YCo4Sn6 (No. 121), (100) surface plane, 9.9 Å film by PET-OMat-S (machine-learned potential) => surface energy per unit area 1.19 J m⁻²
Sb4SeSTe4 (Pm) by HSE06+D3(BJ) => ΔH_mix relative to Sb2SeTe2 (P2/m) and Sb2STe2 (P2/m) 0.224 meV/atom
Ca4SnP (P4/mmm) by PET-OMat-S (machine-learned potential) => modulus of rigidity (Hill average) 23.54 GPa, isotropic Young's modulus in the Voigt–Reuss–Hill (VRH) scheme 58.09 GPa, single-crystal elastic constant C11 66.25 GPa, single-crystal elastic constant C12 28.72 GPa, single-crystal elastic constant C13 13.75 GPa, single-crystal elastic constant C33 82.47 GPa
LaAuZnAs2 (P3m1) by vdW-DF2 => theoretical E_g 0.00 eV